{"compound": "L11 CoPt", "space_group": "#166", "system": "nonmagnetic calculation", "method": "PBE", "remark": "doubtful: it includes the strain energy of another functional's geometry", "E − E(FM start) [meV per Co atom]": 382.1}
{"compound": "LiCdCoF6", "space_group": "#163", "system": "nonmagnetic calculation", "method": "PBE", "remark": "doubtful", "E − E(FM start) [meV per Co atom]": -74.76}
{"compound": "cobalt monoaluminide (CoAl)", "space_group": "#166", "system": "AFM, alternating (0001) planes", "method": "LDA", "remark": "doubtful: it includes the strain energy of another functional's geometry", "E − E(FM start) [meV per Co atom]": -1.67}
{"compound": "Ag2CoSnO4", "space_group": "#12", "system": "nonmagnetic calculation", "method": "LDA", "remark": "doubtful: it includes the strain energy of another functional's geometry", "E − E(FM start) [meV per Co atom]": -491.8}
{"compound": "Co3Pd", "space_group": "#44", "system": "nonmagnetic calculation", "method": "PBEsol", "remark": "doubtful: it includes the strain energy of another functional's geometry", "E − E(FM start) [meV per Co atom]": 310.1}
{"compound": "dicobalt silicate (Co2SiO4)", "space_group": "#227", "system": "nonmagnetic calculation", "method": "SCAN", "remark": "doubtful: it includes the strain energy of another functional's geometry", "E − E(FM start) [meV per Co atom]": 1011}
{"compound": "CaCoSi2O6", "space_group": "C2/c", "system": "no spin", "method": "PBEsol", "remark": "doubtful", "E − E(FM start) [meV per Co atom]": 728.4}
{"compound": "WCo2Al", "space_group": "#225", "system": "AFM, alternating (110) planes", "method": "LDA", "remark": "doubtful: it includes the strain energy of another functional's geometry", "E − E(FM start) [meV per Co atom]": 4.14}
{"compound": "trirutile cobalt(II) tantalate", "system": "nonmagnetic calculation", "method": "PBEsol0", "remark": "doubtful: it includes the strain energy of another functional's geometry", "E − E(FM start) [meV per Co atom]": 2060}
{"compound": "CdCoF4", "space_group": "#65", "system": "AFM, alternating (001) planes", "method": "rSCAN", "remark": "doubtful: it includes the strain energy of another functional's geometry", "E − E(FM start) [meV per Co atom]": -5.28}
{"compound": "Co2ZrSnH6", "space_group": "Amm2", "system": "spins alternating (100) planes", "method": "optB86b-vdW", "remark": "doubtful: it includes the strain energy of another functional's geometry", "E − E(FM start) [meV per Co atom]": -0.07}
{"compound": "Co6TaGeSi", "space_group": "#174", "system": "nonmagnetic calculation", "method": "PBE", "remark": "doubtful: it includes the strain energy of another functional's geometry", "E − E(FM start) [meV per Co atom]": 11.42}
{"compound": "Co3PdB2", "space_group": "#42", "system": "AFM, alternating (100) planes", "method": "PBE", "remark": "doubtful: it includes the strain energy of another functional's geometry", "E − E(FM start) [meV per Co atom]": 60.44}